According to DFT (PBEsol), monoclinic CdSbO2Cl [P2_1/m] has an ε(0) of 16.
At the hybrid DFT (HSE06) level, rhombohedral Zn3Cd4S5Te2 [R3m] (ε_biax = -0.5% in the (0001) plane) shows a theoretical minimum vertical band gap of 0.467 eV, a strain energy of 0.378 meV/atom and an average of the two in-plane principal stresses (tension taken as positive) of -0.489 GPa.
According to r²SCAN+rVV10, Pt2Si2S5O [Cm] has an average volume per atom of 20 Å³ per atom.
At the DFT (r2SCAN) level, tetragonal MgCa2Ba [P4/mmm] shows an average volume per atom of 43 Å³ per atom.
According to MACE-MPA-0 (machine-learned potential), rhombohedral La2TeH4 [R-3m] has a G_VRH of 39.15 GPa, a Young's modulus (Voigt–Reuss–Hill average) of 96.38 GPa, an elastic stiffness coefficient c11 of 134.5 GPa, an elastic stiffness coefficient c12 of 35.75 GPa, an elastic stiffness coefficient c13 of 18.75 GPa and an elastic stiffness coefficient c33 of 123.9 GPa.
According to MS1, LiNbO3-type FeTiO3 has a net magnetic moment μ of 0.0 μB/atom.
At the DFT (PBEsol) level, tetragonal PdMgSrSi2 [I-4m2] shows an average volume per atom of 19 Å³ per atom.
At the DFT-LDA level, orthorhombic MoNb3CN2 [Imm2] shows an electronic density of states near the Fermi level (within about 0.2 eV) of 0.387 states/eV per atom.
At the PBEsol+DMFT level, tetragonal MnSrGe [P4/nmm] (-2% [001] uniaxial strain) shows a max. long-lived d moment (PM state) of 2.589 μ_B and a largest equal-time local magnetic moment of any d shell of 3.015 μ_B.
At the DFT (r2SCAN) level, Ta2MoCN2 [Ama2] shows a room-temperature resistivity of 29 micro-ohm cm.
At the vdW-DF2 level, tetragonal Al3Cu2Ta [P4/mmm] shows an average volume per atom of 15 Å³ per atom.
At the DFT (PBEsol) level, tetragonal AlZnPdRh [P4mm] (with the lattice vectors of RhPdZnGa) shows a (ρλ)_ab of 11.70 10⁻¹⁶ Ω m² and a ρλ along the c-axis of 21.83 10⁻¹⁶ Ω m².